First-principles data

- ordered In0.125Ga0.375Al0.5Se in P3m1, lead incorporated on the gallium sublattice (site 3 of 3), 1-in-9 replacement: r2SCAN+rVV10 (remark: doubtful) total magnetic moment per cell 0.260 Bohr magnetons, maximum site-projected spin moment 0.035 Bohr magnetons
- LaCoBC in P4/nmm, (100) surface, 9.3 Å film: HSE06 (remark: doubtful: the cells may be in different spin or electronic states, so their differences needn't come from the stated change) magnetization M 0.35 μB per atom
- W4Mo3 in C2/m: EAM (force field) incompressibility 291 GPa
- Bi4Sc2Ba3 in C2/m: PBEsol softest optical mode frequency at q = 0 (negative if unstable) 37.79 cm⁻¹
- PtFr2Cl6 in Fm-3m, selenium incorporated on the chlorine sublattice, 1-in-24 replacement: BEEF-vdW total magnetic moment per cell 1 Bohr magnetons, maximum site-projected spin moment 0.516 Bohr magnetons
- CoNi2Al4 in R-3m, Fe substituting for Ni, 1 in 8: r²SCAN near-Fermi-level density of states (DOS, window half-width ≈ 0.4 eV) 0.355 states/eV per atom
- 2H-NbS2 in P63/mmc, P substituting for S, 25% P: PBEsol+DMFT max. long-lived d moment (PM state) 0.177 Bohr magnetons, largest instantaneous d-electron local moment 1.708 Bohr magnetons
- Al3Ga2Mg2 in C2/m, (110) slab, film thickness 11.2 Å: r²SCAN mean NN distance 2.609 Å, height difference between the highest and lowest nuclei in the film 9.736 Å, minimum interatomic distance 2.469 Å
- BiIn2Se4 in Imma: r²SCAN lattice constant a 8.271 Å, b 8.453 Å, lattice constant c 11.85 Å
- Al4Cu4Mo3 in Cm, neutral vacant copper site (site 1 of 4), vs. pure elements, 33 atoms/cell: PBEsol E_f 1.53 eV
- CrI3, Mn substituting for Cr in a sheet, 1 in 8: BLYP work function 5.37 eV
- SnGe2 in Cm, As substituting for Ge (site 6 of 8), 1 in 24: PBEsol energy of substitution 0.40 eV
- HgNa2Br4 in Cmmm: r²SCAN lattice constant a 8.428 Å, b 11.86 Å, lattice constant c 4.143 Å
- thortveitite-type In2Ge2O7 in C2/m, Ru substituting for In, 1 in 6: r²SCAN total magnetic moment per cell 1 Bohr magnetons, maximum site-projected spin moment 0.722 Bohr magnetons
- ordered K2SiAs0.5P1.5 in Cm: PBEsol+D3(BJ) direction-averaged hole mass mh (harmonic mean) 0.766 mₑ, mixing energy relative to K2SiP2 and K2SiAs2 in the Ibam structure 1.052 meV/atom
- Y3Se2 in R-3c: rMS-RPBEl (remark: doubtful: it includes the strain energy of another functional's geometry) formation energy per atom -1.33 eV/atom
- Zn2Fe in I4/mmm, (110) slab, film thickness 7.3 Å: LDA magnetization M 0.81 μB per atom
- InTi4SiC2 in P-6m2, germanium incorporated on the carbon sublattice, 1-in-8 replacement: HSE03+SOC near-Fermi-level density of states (DOS, window half-width ≈ 0.4 eV) 0.355 states/eV per atom
- Ni3PtCo2 in Amm2, (010) slab, film thickness 5.1 Å: PBEsol magnetization M 1.06 μB per atom
- Cu7Co in P2_1/m: PBEsol incompressibility 175 GPa
- ordered HfS0.5Se1.5 in P3m1, zirconium incorporated on the hafnium sublattice (next to 6 Se), 1-in-8 replacement: rev-vdW-DF2 energy of substitution -0.04 eV
- In3Au4Pd2, (001)-oriented slab, film thickness ~8 Å, plane indexed on the ordered lattice, Ga replacing the outermost In atoms: HSE06 calculated electronic band gap 0.00 eV
- vanadium diselenide in Cmce, atomically thin sheet, 1L: r2SCAN+D3(BJ) valence band maximum below the vacuum level 5.89 eV
- YKSiSe3S in P2_1: r²SCAN electron effective mass 1.13 mₑ